Simulation summary

According to HSE06, CsTaSe3 [Pnma] has a calculated minimum vertical gap between the valence and conduction bands of 1.35 eV.
At the HSE06 level, RbHg2F3 [P4/mmm] shows a calculated energy gap of 1.7 eV.
According to r2SCAN+rVV10, TlBiGe₃Te₅ [No. 160] has an enthalpy of formation of -0.1 eV/atom.
According to r2SCAN, Zr₃V₂GaAl₃ [No. 193] (no spin) has an enthalpy of formation of -0.3 eV/atom.
At the r2SCAN level, K₉Pb [No. 176] shows a largest atom-resolved magnetic moment of 0.06 Bohr magnetons, a magnetization of 0.01 T, an absolute DOS spin polarization at E_F of 13 % and an energy advantage of parallel spin alignment over the best alternative arrangement of 72 meV per magnetic atom.
According to r2SCAN+rVV10, TlScTe₂ [No. 140] has a ρ_calc of 6.27 g/cm^3, a formation energy ΔE_cp relative to the most competing phases of 173 meV atom⁻¹ and a cohesive energy of 3.80 eV/atom.
At the PBEsol+DMFT at 600 K, paramagnetic level, CaFe₃O₅ [No. 63] (double counting: following, kelvin: 600) shows a max. long-lived local moment m_z (DMFT, PM phase) of 4.7 Bohr magnetons and a maximum DMFT instantaneous local moment √⟨m_z²⟩ of 4.76 Bohr magnetons.
At the PBE0 level, LiLu2O3(OH) [Pm] shows a volume of 11 Å3/atom.